First-principles data

Calculations on an isolated neutral Cl–Sr atom pair (lowest-energy state found, with respect to the isolated atoms) with scalar-relativistic Hartree-Fock (remark: not checked against measurements) yield a V(r = 1.1 Å) of 91.01 eV, a V(r = 1.2 Å) of 63.01 eV, a V(r = 1.3 Å) of 44.17 eV, a V(r = 1.4 Å) of 31.13 eV, a V(r = 1.5 Å) of 21.42 eV and a V(r = 1.6 Å) of 14.20 eV.

Calculations on an isolated pair of neutral Xe and Hg atoms (lowest electronic state found, relative to the separate atoms) with scalar-relativistic LDA (remark: not checked against measurements) yield a V(r = 2.6 Å) of 0.937 eV, a V(r = 2.8 Å) of 0.410 eV, a V(r = 3 Å) of 0.137 eV, a V(r = 3.25 Å) of -0.016 eV, a V(r = 3.5 Å) of -0.067 eV and a V(r = 3.75 Å) of -0.074 eV.

With scalar-relativistic PBE0, we obtain for an isolated pair of neutral Zn and Hg atoms (lowest electronic state found, relative to the separate atoms) (remark: not checked against measurements) a V(r = 0.35 Å) of 8353.2 eV, a V(r = 0.4 Å) of 5714.9 eV, a V(r = 0.45 Å) of 4039.2 eV, a V(r = 0.5 Å) of 2903.5 eV, a V(r = 0.6 Å) of 1527.9 eV and a V(r = 0.7 Å) of 850.4 eV.

With scalar-relativistic LDA, we obtain for an isolated neutral P–Hg atom pair (lowest-energy state found, with respect to the isolated atoms) (remark: not checked against measurements) a V(r = 0.25 Å) of 11067.7 eV, a V(r = 0.3 Å) of 7089.8 eV, a V(r = 0.35 Å) of 4773.9 eV, a V(r = 0.4 Å) of 3323.1 eV, a V(r = 0.45 Å) of 2360.9 eV and a V(r = 0.5 Å) of 1711.8 eV.

Calculations on an isolated neutral He–Fe atom pair (lowest-energy state found, with respect to the isolated atoms) with scalar-relativistic CCSD(T) (remark: not checked against measurements) yield a V(r = 0.05 Å) of 10377.1 eV, a V(r = 0.07 Å) of 6554.9 eV, a V(r = 0.1 Å) of 3871.7 eV, a V(r = 0.125 Å) of 2727.3 eV, a V(r = 0.15 Å) of 2018.3 eV and a V(r = 0.2 Å) of 1199.9 eV.

With scalar-relativistic CCSD(T), we obtain for an isolated pair of neutral Sr and Hg atoms (lowest electronic state found, relative to the separate atoms) (remark: not checked against measurements) a V(r = 1.6 Å) of 26.09 eV, a V(r = 1.8 Å) of 13.88 eV, a V(r = 2 Å) of 7.709 eV, a V(r = 2.2 Å) of 4.483 eV, a V(r = 2.4 Å) of 2.490 eV and a V(r = 2.6 Å) of 1.362 eV.

With scalar-relativistic LDA, we obtain for an isolated pair of neutral Te and Bi atoms (lowest electronic state found, relative to the separate atoms) (remark: not checked against measurements; lacks spin-orbit coupling, which matters here) a V(r = 2 Å) of 2.340 eV, a V(r = 2.2 Å) of -1.774 eV and a V(r = 2.4 Å) of -3.418 eV.

Calculations on an isolated neutral Co–Rb atom pair (lowest-energy state found, with respect to the isolated atoms) with scalar-relativistic LDA (remark: not checked against measurements) yield a V(r = 0.6 Å) of 898.3 eV, a V(r = 0.7 Å) of 523.4 eV, a V(r = 0.8 Å) of 295.3 eV, a V(r = 0.9 Å) of 170.0 eV, a V(r = 1 Å) of 101.0 eV and a V(r = 1.1 Å) of 61.24 eV.

Calculations on an isolated neutral Rh–Ag atom pair (lowest-energy state found, with respect to the isolated atoms) with scalar-relativistic ωB97M-V (remark: not checked against measurements) yield a V(r = 1.4 Å) of 37.54 eV, a V(r = 1.5 Å) of 23.89 eV, a V(r = 1.6 Å) of 15.07 eV, a V(r = 1.8 Å) of 5.559 eV, a V(r = 2 Å) of 1.115 eV and a V(r = 2.2 Å) of -0.867 eV.

With scalar-relativistic LDA, we obtain for an isolated neutral Mo–Os atom pair (lowest-energy state found, with respect to the isolated atoms) (remark: not checked against measurements; lacks spin-orbit coupling, which matters here) a V(r = 1.1 Å) of 131.1 eV, a V(r = 1.2 Å) of 76.40 eV, a V(r = 1.3 Å) of 42.49 eV, a V(r = 1.4 Å) of 21.66 eV, a V(r = 1.5 Å) of 9.031 eV and a V(r = 1.6 Å) of 1.556 eV.

With scalar-relativistic r2SCAN, we obtain for an isolated neutral Cu–Ir atom pair (lowest-energy state found, with respect to the isolated atoms) (remark: not checked against measurements; lacks spin-orbit coupling, which matters here) a V(r = 1 Å) of 155.5 eV, a V(r = 1.1 Å) of 94.93 eV, a V(r = 1.2 Å) of 58.06 eV, a V(r = 1.3 Å) of 35.38 eV, a V(r = 1.4 Å) of 21.31 eV and a V(r = 1.5 Å) of 12.50 eV.

With scalar-relativistic r2SCAN, we obtain for an isolated pair of neutral Nb and Tc atoms (lowest electronic state found, relative to the separate atoms) (remark: not checked against measurements; r2SCAN's free Tc atom has a configuration that isn't the lowest in CCSD(T)) a V(r = 1 Å) of 176.3 eV, a V(r = 1.1 Å) of 102.8 eV, a V(r = 1.2 Å) of 58.79 eV, a V(r = 1.3 Å) of 32.02 eV, a V(r = 1.4 Å) of 15.70 eV and a V(r = 1.5 Å) of 5.927 eV.

Calculations on an isolated neutral He–Br atom pair (lowest-energy state found, with respect to the isolated atoms) with scalar-relativistic CCSD(T) (remark: not checked against measurements) yield a V(r = 0.7 Å) of 62.23 eV, a V(r = 0.8 Å) of 38.58 eV, a V(r = 0.9 Å) of 25.20 eV, a V(r = 1 Å) of 17.33 eV, a V(r = 1.1 Å) of 12.10 eV and a V(r = 1.2 Å) of 8.560 eV.

With scalar-relativistic r2SCAN, we obtain for an isolated neutral He–Co atom pair (lowest-energy state found, with respect to the isolated atoms) (remark: not checked against measurements; r2SCAN's free Co atom has a configuration that isn't the lowest in CCSD(T)) a V(r = 0.45 Å) of 162.5 eV, a V(r = 0.5 Å) of 119.0 eV, a V(r = 0.6 Å) of 67.42 eV, a V(r = 0.7 Å) of 39.67 eV, a V(r = 0.8 Å) of 23.50 eV and a V(r = 0.9 Å) of 13.88 eV.

Calculations on an isolated neutral Mg–As atom pair (lowest-energy state found, with respect to the isolated atoms) with scalar-relativistic ωB97M-V (remark: not checked against measurements) yield a V(r = 1.1 Å) of 44.31 eV, a V(r = 1.2 Å) of 30.72 eV, a V(r = 1.3 Å) of 21.69 eV, a V(r = 1.4 Å) of 15.44 eV, a V(r = 1.5 Å) of 11.00 eV and a V(r = 1.6 Å) of 7.489 eV.

Calculations on an isolated neutral Y–Ir atom pair (lowest-energy state found, with respect to the isolated atoms) with scalar-relativistic LDA (remark: not checked against measurements) yield a V(r = 0.8 Å) of 626.1 eV, a V(r = 0.9 Å) of 373.8 eV and a V(r = 1 Å) of 224.2 eV.

Calculations on an isolated pair of neutral Mn and Au atoms (lowest electronic state found, relative to the separate atoms) with scalar-relativistic ωB97M-V (remark: not checked against measurements) yield a V(r = 0.7 Å) of 744.6 eV, a V(r = 0.8 Å) of 428.4 eV, a V(r = 0.9 Å) of 256.6 eV, a V(r = 1 Å) of 158.4 eV, a V(r = 1.1 Å) of 100.1 eV and a V(r = 1.2 Å) of 64.89 eV.

Calculations on an isolated neutral Zr–Te atom pair (lowest-energy state found, with respect to the isolated atoms) with scalar-relativistic CCSD(T) (remark: not checked against measurements; less sure, as one determinant describes the pair poorly) yield a V(r = 1.4 Å) of 54.29 eV.

Calculations on an isolated neutral Mg–Sr atom pair (lowest-energy state found, with respect to the isolated atoms) with scalar-relativistic CCSD(T) (remark: not checked against measurements) yield a V(r = 3.5 Å) of 0.111 eV and a V(r = 3.75 Å) of 0.020 eV.

With scalar-relativistic LDA, we obtain for an isolated neutral Kr–Mo atom pair (lowest-energy state found, with respect to the isolated atoms) (remark: not checked against measurements) a V(r = 0.7 Å) of 731.3 eV, a V(r = 0.8 Å) of 459.3 eV, a V(r = 0.9 Å) of 295.4 eV, a V(r = 1 Å) of 191.4 eV, a V(r = 1.1 Å) of 125.3 eV and a V(r = 1.2 Å) of 82.33 eV.

With scalar-relativistic CCSD(T), we obtain for an isolated pair of neutral Mg and Sc atoms (lowest electronic state found, relative to the separate atoms) (remark: not checked against measurements) a V(r = 1.2 Å) of 33.53 eV, a V(r = 1.3 Å) of 23.23 eV, a V(r = 1.4 Å) of 16.38 eV, a V(r = 1.5 Å) of 11.90 eV, a V(r = 1.6 Å) of 8.885 eV and a V(r = 1.8 Å) of 5.232 eV.

With scalar-relativistic ωB97M-V, we obtain for an isolated neutral Si–Ni atom pair (lowest-energy state found, with respect to the isolated atoms) (remark: not checked against measurements) a V(r = 0.2 Å) of 7484.6 eV, a V(r = 0.25 Å) of 4747.1 eV, a V(r = 0.3 Å) of 3096.9 eV, a V(r = 0.35 Å) of 2097.7 eV, a V(r = 0.4 Å) of 1462.4 eV and a V(r = 0.45 Å) of 1046.8 eV.

Calculations on an isolated neutral F–Ru atom pair (lowest-energy state found, with respect to the isolated atoms) with scalar-relativistic CCSD(T) (remark: not checked against measurements) yield a V(r = 0.3 Å) of 3036.3 eV, a V(r = 0.35 Å) of 2067.2 eV, a V(r = 0.4 Å) of 1466.5 eV, a V(r = 0.45 Å) of 1071.6 eV, a V(r = 0.5 Å) of 790.9 eV and a V(r = 0.6 Å) of 425.4 eV.

With scalar-relativistic PBE0, we obtain for an isolated neutral Nb–Hg atom pair (lowest-energy state found, with respect to the isolated atoms) (remark: not checked against measurements) a V(r = 0.8 Å) of 715.6 eV, a V(r = 0.9 Å) of 434.0 eV, a V(r = 1 Å) of 270.0 eV, a V(r = 1.1 Å) of 172.2 eV, a V(r = 1.2 Å) of 112.1 eV and a V(r = 1.3 Å) of 74.20 eV.

Calculations on an isolated neutral Al–Tc atom pair (lowest-energy state found, with respect to the isolated atoms) with scalar-relativistic MP2 (remark: not checked against measurements) yield a V(r = 0.6 Å) of 606.0 eV, a V(r = 0.7 Å) of 370.8 eV, a V(r = 0.8 Å) of 237.3 eV, a V(r = 0.9 Å) of 152.7 eV, a V(r = 1 Å) of 97.64 eV and a V(r = 1.1 Å) of 62.06 eV.

Calculations on an isolated neutral Co–As atom pair (lowest-energy state found, with respect to the isolated atoms) with scalar-relativistic LDA (remark: not checked against measurements) yield a V(r = 0.25 Å) of 9222.5 eV, a V(r = 0.3 Å) of 6028.6 eV, a V(r = 0.35 Å) of 4087.3 eV, a V(r = 0.4 Å) of 2755.2 eV, a V(r = 0.45 Å) of 1919.0 eV and a V(r = 0.5 Å) of 1383.0 eV.

Calculations on an isolated pair of neutral K and Ti atoms (lowest electronic state found, relative to the separate atoms) with scalar-relativistic CCSD(T) (remark: not checked against measurements; less sure, as one determinant describes the pair poorly) yield a V(r = 0.5 Å) of 890.9 eV, a V(r = 2 Å) of 2.454 eV, a V(r = 2.2 Å) of 1.379 eV, a V(r = 2.4 Å) of 0.776 eV, a V(r = 2.6 Å) of 0.395 eV and a V(r = 2.8 Å) of 0.158 eV.

With scalar-relativistic MP2, we obtain for an isolated neutral As–Lu atom pair (lowest-energy state found, with respect to the isolated atoms) (remark: not checked against measurements) a V(r = 1.2 Å) of 72.43 eV, a V(r = 1.3 Å) of 46.05 eV, a V(r = 1.4 Å) of 29.36 eV, a V(r = 1.5 Å) of 18.78 eV, a V(r = 1.6 Å) of 11.57 eV and a V(r = 1.8 Å) of 2.922 eV.

Calculations on an isolated pair of neutral B and I atoms (lowest electronic state found, relative to the separate atoms) with scalar-relativistic Hartree-Fock (remark: not checked against measurements) yield a V(r = 0.5 Å) of 605.5 eV, a V(r = 0.6 Å) of 355.1 eV, a V(r = 0.7 Å) of 216.8 eV, a V(r = 0.8 Å) of 138.8 eV, a V(r = 0.9 Å) of 92.40 eV and a V(r = 1 Å) of 62.42 eV.

Calculations on an isolated neutral Ca–Tl atom pair (lowest-energy state found, with respect to the isolated atoms) with scalar-relativistic PBE0 (remark: not checked against measurements; lacks spin-orbit coupling, which matters here) yield a V(r = 1.6 Å) of 19.78 eV, a V(r = 1.8 Å) of 9.871 eV, a V(r = 2 Å) of 4.819 eV, a V(r = 2.2 Å) of 2.193 eV, a V(r = 2.4 Å) of 0.863 eV and a V(r = 2.6 Å) of 0.230 eV.

With scalar-relativistic r2SCAN, we obtain for an isolated neutral Si–Rh atom pair (lowest-energy state found, with respect to the isolated atoms) (remark: not checked against measurements) a V(r = 0.2 Å) of 11303.3 eV, a V(r = 0.25 Å) of 6926.2 eV, a V(r = 0.3 Å) of 4553.3 eV, a V(r = 0.35 Å) of 3170.9 eV, a V(r = 0.4 Å) of 2256.4 eV and a V(r = 0.45 Å) of 1612.9 eV.

Calculations on an isolated neutral Nb–Au atom pair (lowest-energy state found, with respect to the isolated atoms) with scalar-relativistic MP2 (remark: not checked against measurements) yield a V(r = 0.35 Å) of 10852.9 eV, a V(r = 0.8 Å) of 694.5 eV, a V(r = 0.9 Å) of 416.9 eV, a V(r = 1 Å) of 254.8 eV, a V(r = 1.1 Å) of 158.3 eV and a V(r = 1.2 Å) of 99.41 eV.